Relaxed structures from a DFT study of N on Si's site near the interface of SiO2 on Si(001)

They can include metastable forms and reference structures, such as a clean host or a free molecule. Learned potentials proposed many of the starting structures, and made any amorphous part.

A periodic cell (H6NO86Si165, charge +1), relaxed in r2SCAN:
258
Lattice="12.1738 0 0 0 12.1738 0 -0.3008 0.1299 29.8115" pbc="T T T"
O 0.978 8.328 0.003
Si 9.296 11.311 0.082
O 5.97 5.812 0.271
O 3.76 1.711 0.417
Si 2.506 8.885 0.38
O 10.312 10.122 0.479
Si 11.704 7.722 0.617
Si 7.01 10.774 0.615
Si 2.273 1.04 0.659
Si 5.238 2.393 0.667
Si 4.697 4.837 0.736
Si 7.389 6.618 0.686
Si 11.895 3.927 0.773
Si 9.548 3.313 0.887
O 9.838 0.364 0.973
Si 2.349 11.001 1.7
Si 6.019 0.379 1.921
Si 7.14 8.703 1.858
Si 10.875 9.485 1.901
Si 8.479 5.044 2.02
Si 12.095 5.922 1.969
Si 3.507 7.364 2.002
Si 0.994 2.455 2.091
N 3.969 5.603 2.103
Si 9.582 1.413 2.2
Si 0.484 10.486 3.142
Si 4.126 11.738 3.159
Si 1.629 6.864 3.315
Si 5.341 8.2 3.268
Si 8.999 9.129 3.289
Si 7.751 0.731 3.431
Si 10.295 5.576 3.433
Si 11.438 1.734 3.476
Si 6.931 4.482 3.607
Si 3.215 5.24 3.682
Si 2.189 3.239 3.98
Si 1.071 8.698 4.617
Si 4.744 9.977 4.648
Si 3.42 1.31 4.668
Si 10.812 3.645 4.7
Si 6.082 6.366 4.65
Si 9.677 7.404 4.735
Si 8.407 10.989 4.655
Si 7.142 2.502 4.8
Si 12.084 12.112 4.757
Si 0.645 4.07 5.83
Si 4.248 5.585 5.846
Si 5.273 1.869 6.046
Si 11.526 7.989 6.043
Si 2.942 9.217 5.969
Si 6.59 10.423 6.036
Si 1.727 0.544 6.107
Si 9.025 3.094 6.109
Si 7.903 6.778 6.095
Si 10.225 11.535 6.055
Si 0.05 6.032 7.203
Si 4.739 3.754 7.309
Si 3.571 7.349 7.272
Si 5.968 0.06 7.4
Si 9.638 1.217 7.402
Si 1.106 2.401 7.405
Si 8.431 4.919 7.437
Si 7.195 8.593 7.415
Si 2.339 10.932 7.444
Si 10.848 9.746 7.45
Si 2.948 3.098 8.708
Si 6.563 4.304 8.737
Si 10.366 5.487 8.663
Si 1.771 6.705 8.666
Si 5.368 7.925 8.724
Si 7.802 0.653 8.753
Si 11.458 1.845 8.767
Si 9.028 9.143 8.796
Si 0.502 10.373 8.788
Si 4.162 11.586 8.766
Si 3.559 1.272 10.084
Si 7.211 2.488 10.104
Si 10.896 3.694 10.106
Si 2.37 4.907 10.086
Si 5.976 6.108 10.124
Si 9.677 7.269 10.084
Si 1.118 8.505 10.063
Si 4.778 9.753 10.097
Si 8.418 11.003 10.114
Si -0.092 12.215 10.133
Si 5.385 1.853 11.447
Si 11.484 7.905 11.447
Si 2.94 9.119 11.42
Si 1.742 0.669 11.474
Si 9.049 3.118 11.459
Si 0.573 4.277 11.463
Si 4.163 5.496 11.51
Si 7.837 6.661 11.473
Si 6.597 10.38 11.46
Si 10.245 11.62 11.47
Si 2.332 10.953 12.748
Si 9.67 1.306 12.817
Si -0.035 6.091 12.812
Si 3.53 7.343 12.849
Si 7.206 8.531 12.768
Si 10.833 9.751 12.761
Si 5.988 12.218 12.82
Si 1.186 2.485 12.891
Si 4.801 3.643 12.851
Si 8.44 4.866 12.921
Si 8.996 9.183 14.119
Si 0.502 10.317 14.08
Si 4.137 11.543 14.125
Si 7.822 0.742 14.156
Si 11.493 1.904 14.209
Si 10.354 5.505 14.19
Si 5.385 7.966 14.151
Si 3.05 3.009 14.291
Si 6.574 4.224 14.284
Si 1.738 6.691 14.251
Si 9.726 7.394 15.445
Si 8.373 11.058 15.428
Si -0.096 12.148 15.41
Si 5.978 6.162 15.496
Si 4.786 9.772 15.54
Si 3.595 1.094 15.627
Si 10.927 3.711 15.643
Si 2.507 4.889 15.608
Si 1.054 8.541 15.558
Si 7.148 2.383 15.75
Si 7.947 6.584 16.662
Si 10.284 11.432 16.717
Si 1.781 0.096 16.805
Si 2.842 9.342 16.816
Si 6.451 10.915 16.781
Si 8.892 3.544 16.89
Si 0.689 4.323 16.94
Si 11.258 8.456 16.899
Si 5.542 1.036 17.008
Si 4.31 5.568 17.025
O 8.288 5.053 17.131
O 10.736 9.953 17.256
O 2.336 10.814 17.311
O 0.421 5.775 17.627
H 4.804 4.337 17.713
H 10.036 0.152 17.879
O 7.856 7.61 17.926
O 1.271 0.752 18.204
O 1.05 3.335 18.189
O 3.079 8.417 18.161
O 6.903 10.146 18.174
O 9.241 3.094 18.426
O 11.363 7.841 18.408
Si 4.153 7.296 18.665
Si 7.041 8.668 18.83
Si 11.72 6.339 18.864
Si 1.594 2.081 19.049
O 10.374 5.466 18.982
O 5.545 8.073 18.973
Si 4.617 1.339 19.22
O 3.206 2.182 19.238
Si 9.678 4.143 19.595
O 4.336 12.016 19.82
O 3.721 6.714 20.143
O 5.629 2.13 20.21
O 0.408 6.315 20.211
O 7.845 8.805 20.222
O 8.403 4.625 20.433
O 0.801 1.971 20.454
O 10.78 3.417 20.489
H 2.144 11.001 20.606
O 6.069 5.71 20.79
O 10.597 0.868 21.113
O 8.012 1.486 21.095
H 2.442 7.928 21.087
O 8.706 11.154 21.091
Si 3.475 11.383 21.07
Si 11.545 2.19 21.177
Si 4.713 6.352 21.399
Si 6.559 2.032 21.532
Si 7.274 4.923 21.523
Si 8.14 9.706 21.537
Si 9.12 0.436 21.634
Si 0.559 6.949 21.689
O 4.23 10.092 21.687
O 1.762 8.021 21.764
O 6.731 3.524 22.137
O 11.361 7.7 22.073
O 3.362 0.337 22.23
O 5.087 7.694 22.204
O 4.012 5.248 22.344
O 6.745 9.816 22.337
O 9.238 9.085 22.529
Si 5.256 9.253 22.595
O 5.873 1.076 22.66
O 11.774 2.635 22.715
O 0.781 5.701 22.696
O 7.792 5.855 22.745
Si 4.344 1.139 23.226
O 3.907 2.687 23.162
O 9.992 4.591 23.183
Si 10.421 8.269 23.239
O 9.062 0.491 23.252
Si 3.883 4.228 23.595
Si 10.997 3.506 23.837
Si 8.976 5.673 23.833
O 9.754 7.058 24.09
Si 1.079 5.282 24.218
O 4.995 9.412 24.197
O 2.465 4.485 24.311
O 11.307 9.145 24.285
O 11.294 0.242 24.538
Si 9.839 0.933 24.587
O 4.238 0.486 24.714
O 10.067 2.525 24.721
O -0.091 4.285 24.746
O 5.045 4.492 24.702
O 1.69 12.014 25.018
O 1.144 6.599 25.134
O 8.41 5.15 25.244
O 4.819 7.031 25.15
Si 5.454 8.487 25.449
O 7.083 8.477 25.597
Si 0.217 12.151 25.678
Si 3.091 0.112 25.795
O 9.005 0.473 25.871
Si 4.958 5.6 25.88
Si 11.201 9.354 25.897
O 9.606 9.396 26.169
O -0.233 10.735 26.363
O 2.286 8.505 26.511
Si 1.153 7.347 26.557
Si 8.068 9.26 26.627
O 0.314 1.29 26.669
Si 7.779 5.08 26.715
O 11.897 8.116 26.708
O 3.341 10.994 26.729
O 2.916 1.37 26.816
O 3.715 5.235 26.828
O 6.299 5.72 26.768
O 7.442 10.748 26.801
O 4.849 8.96 26.882
O 7.539 3.535 27.111
Si 3.354 9.467 27.244
Si 8.242 12.108 27.159
Si 1.564 1.931 27.522
O 1.752 3.555 27.631
O 1.478 6.224 27.717
O 7.239 1.042 27.768
O 8.734 5.88 27.764
Si 2.534 4.974 27.888
O 8.101 8.477 28.046
Si 7.271 2.548 28.349
O 9.299 11.753 28.333
Si 8.688 7.156 28.79
O 3.044 9.377 28.838
O 1.295 1.294 28.997
O 5.842 2.72 29.112
H -0.106 4.22 29.189
H 5.928 10.661 29.184
O 10.212 7.456 29.34
O 8.496 2.848 29.362
O 3.24 4.985 29.362

A periodic cell (H6NO86Si165, charge +1), relaxed in r2SCAN:
258
Lattice="12.1738 0 0 0 12.1738 0 -0.3008 0.1299 29.8115" pbc="T T T"
O 0.97 8.191 0.038
Si 9.367 11.271 0.111
O 3.813 1.501 0.253
O 5.9 5.709 0.343
Si 2.523 8.65 0.443
Si 2.297 0.913 0.545
Si 5.265 2.228 0.525
O 10.368 10.055 0.464
Si 4.681 4.607 0.63
Si 7.074 10.701 0.608
Si 11.88 3.94 0.664
Si 7.342 6.526 0.693
Si 11.684 7.635 0.664
Si 9.552 3.271 0.842
O 9.946 0.285 1.044
Si 2.398 10.901 1.671
Si 6.102 0.322 1.872
Si 1.173 2.555 1.882
Si 7.1 8.616 1.857
Si 10.888 9.441 1.911
Si 8.443 4.971 2.026
Si 12.045 5.849 2.035
N 3.816 5.06 2.063
Si 3.441 6.88 2.119
Si 9.72 1.426 2.202
Si 2.919 3.752 3.019
Si 0.502 10.496 3.116
Si 4.19 11.713 3.105
Si 5.262 8.019 3.228
Si 8.971 9.112 3.275
Si 7.832 0.75 3.398
Si 11.637 1.907 3.424
Si 10.221 5.58 3.459
Si 1.556 6.755 3.455
Si 6.904 4.43 3.639
Si 3.587 1.537 4.358
Si 1.037 8.717 4.601
Si 4.721 9.895 4.575
Si 8.421 10.998 4.628
Si -0.032 0.034 4.67
Si 10.864 3.717 4.73
Si 5.939 6.26 4.681
Si 7.207 2.479 4.82
Si 2.25 5.034 4.826
Si 9.601 7.412 4.756
Si 1.825 0.78 5.895
Si 5.286 1.913 5.997
Si 11.459 8.057 6.046
Si 2.914 9.261 5.959
Si 6.568 10.417 5.978
Si 10.259 11.62 5.994
Si 9.069 3.133 6.119
Si 0.463 4.34 6.129
Si 4.153 5.594 6.075
Si 7.799 6.774 6.096
Si 5.949 0.076 7.345
Si 2.36 11.109 7.314
Si 9.648 1.252 7.395
Si 1.125 2.488 7.386
Si 4.758 3.737 7.392
Si 8.413 4.951 7.449
Si 12.061 6.214 7.409
Si 3.541 7.449 7.379
Si 7.168 8.627 7.408
Si 10.839 9.845 7.422
Si 7.786 0.683 8.717
Si 11.473 1.892 8.749
Si 2.939 3.128 8.749
Si 1.732 6.797 8.747
Si 0.529 10.487 8.712
Si 4.152 11.638 8.736
Si 6.575 4.323 8.777
Si 10.254 5.579 8.779
Si 5.363 8.001 8.775
Si 9.013 9.208 8.774
Si -0.095 0.094 10.125
Si 3.551 1.297 10.099
Si 7.215 2.5 10.115
Si 10.885 3.733 10.111
Si 2.355 4.958 10.107
Si 5.966 6.152 10.14
Si 9.612 7.369 10.143
Si 1.11 8.634 10.07
Si 4.76 9.829 10.116
Si 8.396 11.052 10.104
Si 11.47 7.988 11.444
Si 2.93 9.189 11.444
Si 1.733 0.702 11.485
Si 5.38 1.884 11.456
Si 9.048 3.139 11.468
Si 0.559 4.319 11.474
Si 4.152 5.54 11.524
Si 7.797 6.727 11.517
Si 6.584 10.443 11.472
Si 10.235 11.663 11.456
Si 5.98 0.089 12.844
Si 9.664 1.333 12.826
Si -0.044 6.154 12.796
Si 7.169 8.593 12.797
Si 10.813 9.807 12.773
Si 2.318 11.003 12.78
Si 1.18 2.522 12.895
Si 4.796 3.679 12.853
Si 8.434 4.903 12.92
Si 3.515 7.392 12.856
Si 8.979 9.228 14.13
Si 0.485 10.354 14.097
Si 4.13 11.582 14.148
Si 7.82 0.775 14.174
Si 11.489 1.929 14.209
Si 10.353 5.549 14.179
Si 5.361 8.009 14.174
Si 3.045 3.039 14.294
Si 6.571 4.253 14.285
Si 1.723 6.73 14.251
Si 9.716 7.429 15.441
Si -0.11 12.181 15.425
Si 5.971 6.19 15.495
Si 8.365 11.092 15.452
Si 3.589 1.129 15.645
Si 10.928 3.744 15.626
Si 2.497 4.922 15.6
Si 1.042 8.572 15.57
Si 4.768 9.808 15.566
Si 7.145 2.417 15.762
Si 7.942 6.608 16.655
Si 10.277 11.461 16.74
Si 1.77 0.121 16.809
Si 2.827 9.368 16.837
Si 6.441 10.941 16.799
Si 8.9 3.577 16.881
Si 0.687 4.339 16.934
Si 11.245 8.481 16.907
Si 5.539 1.06 17.021
Si 4.3 5.591 17.017
O 8.3 5.085 17.137
O 10.73 9.979 17.27
O 2.318 10.84 17.329
O 0.391 5.795 17.599
H 4.785 4.355 17.703
H 10.033 0.174 17.908
O 7.846 7.641 17.911
O 1.249 0.782 18.2
O 1.065 3.368 18.195
O 3.067 8.434 18.178
O 6.887 10.169 18.193
O 9.278 3.109 18.404
O 11.347 7.856 18.412
Si 4.142 7.306 18.666
Si 7.029 8.681 18.83
Si 11.724 6.356 18.859
Si 1.595 2.101 19.049
O 10.385 5.481 19.027
O 5.536 8.08 18.974
Si 4.608 1.319 19.231
O 3.206 2.175 19.245
Si 9.694 4.138 19.597
O 4.323 11.987 19.812
O 3.724 6.696 20.137
O 5.617 2.091 20.236
O 0.469 6.334 20.17
O 7.837 8.79 20.22
O 8.397 4.581 20.42
O 0.807 1.976 20.455
O 10.783 3.402 20.497
H 2.16 10.93 20.612
O 6.07 5.668 20.772
O 10.601 0.843 21.087
O 8.014 1.45 21.088
H 2.473 7.939 21.123
O 8.708 11.12 21.103
Si 3.49 11.322 21.066
Si 11.546 2.168 21.172
Si 4.712 6.299 21.385
Si 6.563 1.988 21.544
Si 7.271 4.88 21.511
Si 8.144 9.67 21.544
Si 9.13 0.408 21.622
Si 0.588 6.927 21.667
O 4.26 10.03 21.669
O 1.797 7.985 21.807
O 11.381 7.677 22.021
O 6.734 3.485 22.141
O 3.384 0.258 22.242
O 5.087 7.628 22.216
O 4.014 5.161 22.297
O 6.758 9.755 22.362
O 9.25 9.036 22.518
Si 5.266 9.189 22.603
O 5.898 1.017 22.672
O 11.779 2.586 22.716
O 0.77 5.657 22.655
O 7.798 5.817 22.725
O 9.088 0.474 23.24
Si 4.369 1.046 23.245
O 3.916 2.591 23.187
O 9.955 4.483 23.197
Si 10.441 8.213 23.203
Si 3.89 4.149 23.557
Si 8.979 5.618 23.811
Si 11.006 3.442 23.851
O 9.798 6.982 24.038
Si 1.09 5.237 24.173
O 4.999 9.347 24.206
O 2.463 4.414 24.251
O 11.325 9.072 24.262
O 11.364 0.133 24.437
Si 9.918 0.842 24.564
O 5.065 4.432 24.647
O 4.277 0.348 24.718
O -0.089 4.266 24.727
O 10.142 2.429 24.765
O 1.745 11.832 25.012
O 1.194 6.557 25.082
O 4.839 6.96 25.14
O 8.399 5.149 25.234
Si 5.462 8.416 25.454
O 7.091 8.401 25.603
Si 0.253 12.026 25.61
Si 4.963 5.516 25.842
Si 3.13 12.146 25.805
O 9.138 0.309 25.854
Si 11.213 9.255 25.874
O 9.623 9.262 26.162
O -0.243 10.647 26.333
Si 1.173 7.264 26.527
O 2.301 8.426 26.532
O 0.331 1.19 26.564
Si 8.09 9.162 26.635
Si 7.782 5.018 26.701
O 3.686 5.134 26.733
O -0.26 8.021 26.681
O 2.933 1.277 26.758
O 6.278 5.606 26.776
O 7.51 10.663 26.82
O 3.355 10.897 26.819
O 4.867 8.867 26.899
O 7.606 3.457 27.05
Si 8.334 12.014 27.144
Si 3.373 9.352 27.303
Si 1.564 1.82 27.439
O 1.719 3.444 27.548
O 7.315 0.965 27.672
O 1.471 6.113 27.662
Si 2.517 4.852 27.795
O 8.722 5.801 27.774
O 8.106 8.391 28.059
Si 7.311 2.458 28.268
O 9.359 11.73 28.364
Si 8.664 7.066 28.813
O 1.288 1.15 28.896
O 3.079 9.155 28.9
O 5.852 2.588 28.967
H -0.207 4.444 29.093
O 3.252 4.825 29.245
H 6.014 10.638 29.155
O 8.476 2.769 29.349
O 10.177 7.356 29.402

A periodic cell (H6NO86Si165, charge +1), relaxed in r2SCAN:
258
Lattice="12.1738 0 0 0 12.1738 0 -0.3008 0.1299 29.8115" pbc="T T T"
Si 9.367 11.312 0.089
O 3.745 1.365 0.166
Si 2.561 9.071 0.162
Si 2.2 0.856 0.495
Si 5.157 2.146 0.527
Si 11.879 7.743 0.532
N 3.596 7.862 0.546
O 10.337 10.079 0.468
Si 7.083 10.758 0.606
Si 11.88 3.916 0.674
Si 9.548 3.291 0.871
O 9.936 0.337 1.008
Si 8.05 6.956 0.963
Si 3.951 4.105 1.135
O 4.593 5.531 1.623
Si 2.358 10.95 1.656
Si 6.039 0.299 1.884
Si 0.995 2.368 1.888
Si 0.04 5.902 1.888
Si 3.846 7.01 1.906
Si 10.944 9.434 1.87
Si 7.167 8.793 1.976
Si 8.483 4.995 2.058
Si 9.648 1.413 2.216
Si 2.815 3.222 3.104
Si 0.544 10.43 3.119
Si 4.168 11.615 3.097
Si 1.859 6.636 3.238
Si 9.114 9.123 3.335
Si 7.781 0.716 3.39
Si 10.399 5.591 3.38
Si 5.411 8.025 3.351
Si 11.544 1.768 3.453
Si 6.906 4.455 3.635
Si 3.551 1.321 4.429
Si 1.166 8.559 4.487
Si 4.766 9.872 4.615
Si 10.924 3.684 4.689
Si 2.36 4.901 4.683
Si 9.689 7.349 4.746
Si 8.439 11.002 4.657
Si -0.031 12.102 4.699
Si 7.207 2.481 4.789
Si 6.01 6.243 4.758
Si 1.809 0.667 5.949
Si 2.943 9.185 5.945
Si 5.299 1.872 5.986
Si 11.573 7.987 5.995
Si 6.603 10.397 6.008
Si 10.28 11.569 6.031
Si 9.103 3.122 6.079
Si 0.556 4.31 6.061
Si 4.176 5.517 6.05
Si 7.892 6.729 6.118
Si 2.374 11.012 7.334
Si 5.984 0.059 7.357
Si 9.672 1.24 7.385
Si 1.156 2.453 7.368
Si 4.783 3.688 7.393
Si -0.057 6.148 7.382
Si 3.564 7.376 7.361
Si 7.214 8.585 7.409
Si 10.89 9.763 7.399
Si 8.461 4.901 7.463
Si 7.821 0.663 8.723
Si 11.503 1.868 8.741
Si 2.962 3.085 8.749
Si 1.762 6.744 8.747
Si 0.548 10.422 8.727
Si 4.177 11.592 8.731
Si 6.606 4.279 8.775
Si 10.309 5.531 8.774
Si 5.393 7.944 8.756
Si 9.063 9.154 8.77
Si -0.073 0.058 10.113
Si 3.57 1.252 10.098
Si 7.242 2.468 10.128
Si 10.914 3.695 10.122
Si 2.378 4.912 10.113
Si 5.992 6.108 10.137
Si 9.646 7.318 10.142
Si 1.13 8.574 10.078
Si 4.792 9.779 10.102
Si 8.436 11.014 10.091
Si 2.956 9.147 11.436
Si 1.749 0.668 11.483
Si 5.399 1.849 11.458
Si 9.072 3.113 11.48
Si 0.581 4.284 11.487
Si 4.176 5.502 11.525
Si 7.822 6.689 11.515
Si 11.492 7.944 11.458
Si 6.615 10.402 11.46
Si 10.261 11.633 11.455
Si 9.686 1.302 12.831
Si -0.031 6.115 12.817
Si 7.193 8.557 12.798
Si 10.832 9.775 12.775
Si 2.336 10.965 12.77
Si 6.001 12.225 12.84
Si 1.193 2.487 12.902
Si 4.814 3.645 12.86
Si 8.449 4.877 12.932
Si 3.536 7.357 12.855
Si 8.997 9.201 14.137
Si 0.504 10.328 14.095
Si 4.14 11.551 14.143
Si 7.837 0.748 14.174
Si 11.501 1.907 14.225
Si 10.358 5.526 14.203
Si 5.375 7.983 14.177
Si 3.058 3.011 14.297
Si 6.582 4.236 14.297
Si 1.744 6.701 14.259
Si -0.097 12.152 15.429
Si 5.974 6.174 15.515
Si 9.725 7.411 15.468
Si 8.375 11.066 15.456
Si 3.589 1.098 15.64
Si 10.925 3.721 15.65
Si 2.512 4.891 15.609
Si 1.055 8.55 15.569
Si 4.774 9.782 15.567
Si 7.157 2.396 15.761
Si 7.941 6.606 16.685
Si 10.288 11.437 16.742
Si 1.771 0.098 16.829
Si 2.833 9.345 16.845
Si 6.444 10.924 16.797
Si 8.892 3.563 16.91
Si 0.69 4.324 16.936
Si 11.269 8.463 16.922
Si 5.543 1.048 17
Si 4.303 5.568 17.044
O 8.29 5.073 17.143
O 10.745 9.959 17.283
O 2.328 10.818 17.341
O 0.436 5.785 17.611
H 4.801 4.331 17.719
H 10.044 0.159 17.903
O 7.843 7.625 17.955
O 1.236 0.752 18.221
O 1.037 3.339 18.19
O 3.053 8.405 18.183
O 6.881 10.155 18.193
O 11.401 7.848 18.43
O 9.234 3.124 18.451
Si 4.127 7.286 18.699
Si 11.752 6.338 18.866
Si 7.011 8.677 18.854
O 10.4 5.476 18.979
O 5.518 8.074 18.981
Si 1.568 2.085 19.06
Si 4.611 1.353 19.193
O 3.182 2.164 19.23
Si 9.672 4.182 19.613
O 4.388 12.017 19.797
O 5.611 2.202 20.146
O 0.46 6.275 20.201
O 3.704 6.716 20.187
O 7.782 8.821 20.261
O 8.405 4.719 20.433
O 0.768 2.002 20.464
O 10.743 3.447 20.536
H 2.217 10.947 20.574
O 6.035 5.716 20.828
O 7.987 1.473 20.963
O 10.575 0.884 21.12
H 2.397 7.95 21.123
O 8.71 11.152 21.11
Si 3.508 11.428 21.059
Si 11.516 2.21 21.199
Si 6.561 2.05 21.448
Si 7.265 4.944 21.534
Si 4.707 6.399 21.452
Si 9.081 0.463 21.599
Si 8.13 9.714 21.568
Si 0.55 6.895 21.692
O 1.718 8.004 21.804
O 4.27 10.232 21.84
O 11.306 7.587 22.02
O 3.308 0.499 22.084
O 6.776 3.512 22.106
O 5.098 7.778 22.174
O 6.777 9.85 22.432
O 5.856 1.079 22.546
O 4.04 5.376 22.506
O 9.249 9.059 22.509
O 11.733 2.637 22.745
O 0.777 5.661 22.714
Si 5.281 9.298 22.68
O 7.737 5.85 22.794
Si 4.33 1.226 23.102
O 3.998 2.796 23.103
O 8.93 0.61 23.208
Si 10.412 8.204 23.2
O 9.898 4.543 23.261
Si 3.884 4.28 23.69
Si 10.951 3.485 23.883
Si 8.913 5.665 23.889
O 9.727 7.035 24.093
Si 1.055 5.244 24.244
O 11.352 9.051 24.215
O 2.421 4.413 24.346
O 5.017 9.325 24.28
O 11.153 0.131 24.412
O 4.183 0.538 24.557
Si 9.754 0.915 24.553
O 1.58 12.101 24.737
O 10.066 2.481 24.783
O -0.143 4.286 24.774
O 4.946 4.484 24.907
O 1.165 6.552 25.161
O 8.333 5.23 25.328
O 4.74 6.991 25.411
Si 0.148 12.101 25.492
Si 2.986 12.262 25.541
Si 5.422 8.452 25.587
O 7.058 8.394 25.709
O 8.943 0.421 25.837
Si 11.23 9.289 25.819
Si 4.87 5.549 26.133
O 9.623 9.367 26.073
O -0.181 10.673 26.218
O 3.234 10.844 26.22
O 0.204 1.209 26.516
Si 1.132 7.249 26.614
Si 8.116 9.214 26.627
O 2.811 1.226 26.693
O 11.892 8.068 26.674
O 2.321 8.332 26.659
Si 7.75 5.07 26.811
O 7.48 10.687 26.849
O 6.252 5.649 26.973
O 4.818 9.049 26.973
O 7.583 3.497 27.128
O 3.688 5.131 27.159
Si 3.273 9.542 27.152
Si 8.255 12.067 27.167
Si 1.458 1.786 27.397
O 1.623 3.406 27.514
O 1.335 6.069 27.749
O 7.236 0.988 27.77
O 8.726 5.834 27.885
Si 2.343 4.793 28.009
O 8.266 8.455 28.053
Si 7.259 2.495 28.341
O 9.341 11.772 28.337
O 2.792 9.976 28.625
O 1.187 1.102 28.849
Si 8.945 7.184 28.777
O 5.807 2.663 29.055
H -0.246 4.224 29.056
O 10.504 7.423 29.161
H 6.004 10.537 29.203
O 8.445 2.781 29.403
O 2.719 4.561 29.6
O 0.702 8.632 29.699
